Computed values

[r2SCAN meta-GGA] Mo5Nb6Ru [No. 71]: electron–phonon coupling constant times mean square phonon energy (r2SCAN, including any spin–orbit correction) = 168 meV², ω_log (r2SCAN, with any SOC correction) = 21.9 meV
[r2SCAN meta-GGA] Sr3Ni2Cu4P6 [Immm]: electron–phonon coupling constant times mean square phonon energy (r2SCAN, including any spin–orbit correction) = 186 meV², ω_log (r2SCAN, with any SOC correction) = 17.5 meV
[r2SCAN meta-GGA] GaNbZn2 [No. 123]: electron–phonon coupling constant times mean square phonon energy (r2SCAN, including any spin–orbit correction) = 75 meV², logarithmically averaged phonon energy ħω_log = 21.1 meV
[r2SCAN meta-GGA] Ca2N [R-3m]: electron–phonon coupling constant times mean square phonon energy (r2SCAN, including any spin–orbit correction) = 116 meV², ω_log (r2SCAN, with any SOC correction) = 28.6 meV
[r2SCAN meta-GGA] As4Ti3Zr [No. 156]: electron–phonon coupling constant times mean square phonon energy (r2SCAN, including any spin–orbit correction) = 120 meV², logarithmically averaged phonon energy ħω_log = 20.9 meV
[Eliashberg theory (on r2SCAN's linear response, with PBEsol's spin-orbit correction)] HfN3Sc2 [No. 164]: electron–phonon coupling constant times mean square phonon energy (r2SCAN, including any spin–orbit correction) = 861 meV², ω_log (r2SCAN, with any SOC correction) = 40.7 meV
[r2SCAN meta-GGA] As2CaZr [No. 166]: electron–phonon coupling constant times mean square phonon energy (r2SCAN, including any spin–orbit correction) = 70 meV², logarithmically averaged phonon energy ħω_log = 18.2 meV
[r2SCAN meta-GGA] Y8C3O [R-3m]: electron–phonon coupling constant times mean square phonon energy (r2SCAN, including any spin–orbit correction) = 235 meV², ω_log (r2SCAN, with any SOC correction) = 21.3 meV
[r2SCAN meta-GGA] AgRh2 [No. 164]: electron–phonon coupling constant times mean square phonon energy (r2SCAN, including any spin–orbit correction) = 121 meV², ω_log (r2SCAN, with any SOC correction) = 17.8 meV
[Eliashberg theory (on r2SCAN's linear response, with PBEsol's spin-orbit correction)] PdPt2Sb2 [R-3m]: electron–phonon coupling constant times mean square phonon energy (r2SCAN, including any spin–orbit correction) = 60 meV², ω_log (r2SCAN, with any SOC correction) = 8.2 meV
[r2SCAN meta-GGA] Nb4O12Sr3 [No. 204]: electron–phonon coupling constant times mean square phonon energy (r2SCAN, including any spin–orbit correction) = 510 meV², logarithmically averaged phonon energy ħω_log = 37.3 meV
[r2SCAN meta-GGA] Ru2B3 [P63/mmc]: electron–phonon coupling constant times mean square phonon energy (r2SCAN, including any spin–orbit correction) = 302 meV², logarithmically averaged phonon energy ħω_log = 36.7 meV
[Eliashberg theory (on r2SCAN's linear response, with PBEsol's spin-orbit correction)] HfPZr [No. 62]: electron–phonon coupling constant times mean square phonon energy (r2SCAN, including any spin–orbit correction) = 166 meV², ω_log (r2SCAN, with any SOC correction) = 15.2 meV
[Eliashberg theory (on r2SCAN's linear response, with PBEsol's spin-orbit correction)] N4TaZr4 [No. 87]: electron–phonon coupling constant times mean square phonon energy (r2SCAN, including any spin–orbit correction) = 765 meV², ω_log (r2SCAN, with any SOC correction) = 29.8 meV
[Eliashberg theory (on r2SCAN's linear response, with PBEsol's spin-orbit correction)] GeSbTe3 [R3m]: electron–phonon coupling constant times mean square phonon energy (r2SCAN, including any spin–orbit correction) = 53 meV², ω_log (r2SCAN, with any SOC correction) = 7.0 meV
[r2SCAN meta-GGA] YTiB4 [P6/mmm]: electron–phonon coupling constant times mean square phonon energy (r2SCAN, including any spin–orbit correction) = 813 meV², ω_log (r2SCAN, with any SOC correction) = 44.8 meV
[r2SCAN meta-GGA] N4Sc4Zr [No. 87]: electron–phonon coupling constant times mean square phonon energy (r2SCAN, including any spin–orbit correction) = 588 meV², ω_log (r2SCAN, with any SOC correction) = 39.1 meV
[Eliashberg theory (on r2SCAN's linear response, with PBEsol's spin-orbit correction)] hexagonal tantalum disilicide: electron–phonon coupling constant times mean square phonon energy (r2SCAN, including any spin–orbit correction) = 338 meV², ω_log (r2SCAN, with any SOC correction) = 23.5 meV
[Eliashberg theory (on r2SCAN's linear response, with PBEsol's spin-orbit correction)] CaY2Te3 [P-3m1]: electron–phonon coupling constant times mean square phonon energy (r2SCAN, including any spin–orbit correction) = 67 meV², ω_log (r2SCAN, with any SOC correction) = 9.0 meV
[r2SCAN meta-GGA] Sc4ZrN5 [I4/mmm]: electron–phonon coupling constant times mean square phonon energy (r2SCAN, including any spin–orbit correction) = 753 meV², ω_log (r2SCAN, with any SOC correction) = 45.7 meV
[r2SCAN meta-GGA] NTi2Zr [No. 65]: electron–phonon coupling constant times mean square phonon energy (r2SCAN, including any spin–orbit correction) = 329 meV², ω_log (r2SCAN, with any SOC correction) = 29.0 meV
[r2SCAN meta-GGA] Mg5Y3 [No. 65]: electron–phonon coupling constant times mean square phonon energy (r2SCAN, including any spin–orbit correction) = 88 meV², ω_log (r2SCAN, with any SOC correction) = 13.3 meV
[Eliashberg theory (on r2SCAN's linear response, with PBEsol's spin-orbit correction)] MgHf3N4 [Pm-3m]: electron–phonon coupling constant times mean square phonon energy (r2SCAN, including any spin–orbit correction) = 926 meV², logarithmically averaged phonon energy ħω_log = 28.0 meV